## Au in Fm$\bar{3}$m, substitutional Ni atom, sublattice concentration 1/27
LDA results
remark: doubtful: it includes the strain energy of another functional's geometry
substitution energy: 0.5 eV

## Zn2Al5 in C2/m, Sn substituting for Zn, under +1.5% of biaxial strain in the (001) plane ({311} on the underlying cubic axes), 1 in 10
vdW-DF-cx results
density of states N(E) averaged over approximately E$_{F}$ ± 0.4 eV: 0.368 states/eV per atom